First-principles data

formula, symmetry, functional, remark, maximum zone-center phonon frequency (no LO-TO splitting) [1/cm]
InAlO3, R3c, MACE-MPA-0 (machine-learned potential), without LO-TO splitting, 650
Al₂Sn, P3̄m1, PET-MAD-S 1.6 (machine-learned potential), without LO-TO splitting, 295